Simulation summary

- Sn at the metal/ceramic-type coincidence boundary joining Ir(111) to the Si-terminated (111) face of 3C-SiC, one solute atom per 0.77 nm², matched at 4:3 surface cells, rotated by 30°, SiC strained by 1.9% and 1.9%: r²SCAN (remark: this method missed its lab check; an idealized interface, with no sites tried inside the SiC; the conductor would break within itself first) Rice-Wang strengthening energy per solute atom (positive = strengthening, negative = embrittling), solute remaining on the Ir surface -1.31 eV, Δ(2γ_int), solute on the Ir fracture surface -0.27 J/m²
- interstitial F at the coincidence interface of Al3Sc(111) with N-terminated WC-type TaN(0001), one solute atom per 0.87 nm², matched at 1:4 surface cells, rotated by 0°, TaN strained by -1.6% and -1.6%: r²SCAN (remark: this method missed its lab check; an idealized interface, with no sites tried inside the TaN; the fracture surfaces are metastable; the conductor would break within itself first) change in ideal work of separation per segregant atom, Rice-Wang thermodynamic model, segregant on the Al₃Sc fracture surface (negative if embrittling) -1.44 eV, shift in the work of separation per unit interface area due to segregation, for cleavage leaving the solute on Al₃Sc -0.27 J/m²
- C-doped Σ3(110) twist grain boundary in bcc tungsten, one solute atom per 0.85 nm²: r²SCAN (remark: only its sign was checked against measurements) Rice-Wang strengthening energy per solute atom (positive = strengthening, negative = embrittling), solute in its most stable site on either fracture surface -0.79 eV, change in the Griffith work of interfacial separation due to the solute (most stable site on either fracture surface) -0.15 J/m²
- Au segregant at the N-terminated Cu(111)/WC-type TaN(0001) coincidence interface, one solute atom per 0.66 nm², matched at 4:3 surface cells, rotated by 30°, TaN strained by -0.6% and -0.6%: r²SCAN (remark: this method missed its lab check; an idealized interface, with no sites tried inside the TaN; the fracture surfaces are metastable; the host has moments that may be an artifact) Rice-Wang strengthening energy per solute atom (positive = strengthening, negative = embrittling), solute remaining on the Cu surface -0.61 eV, Δ(2γ_int), solute on the Cu fracture surface -0.15 J/m²
- interfacial Rh in the Cu(111)/bcc-Ta(110) coincidence-lattice supercell, one solute atom per 0.78 nm², matched at 14:10 surface cells, rotated by 10.2°, Ta strained by 3.1% and -2.7%: RPBE (remark: the same calculation in r2SCAN missed its lab check; an idealized interface, with no sites tried inside the Ta; the conductor would break within itself first) Rice-Wang strengthening energy per solute atom (positive = strengthening, negative = embrittling), solute remaining on the Cu surface 0.97 eV
- Pd at the Σ13 (431)[-111] symmetric tilt grain boundary in fcc Cu, one solute atom per 0.98 nm²: PBEsol (remark: only its sign in r2SCAN was checked against measurements) Rice-Wang strengthening energy per solute atom (positive = strengthening, negative = embrittling), solute in its most stable site on either fracture surface 0.20 eV
- tin substituted for silicon at the (113) twin boundary in C54-structured TiSi₂, one solute atom per 0.72 nm², with a the shortest axis and c the longest: RPBE (remark: not checked against measurements; the fracture surfaces are metastable) Rice-Wang strengthening energy per solute atom (positive = strengthening, negative = embrittling), solute in its most stable site on either fracture surface -0.66 eV
- Y-doped Σ3(110) twist grain boundary in bcc molybdenum, one solute atom per 0.84 nm²: RPBE (remark: only its sign in r2SCAN was checked against measurements) Rice-Wang strengthening energy per solute atom (positive = strengthening, negative = embrittling), solute in its most stable site on either fracture surface -2.44 eV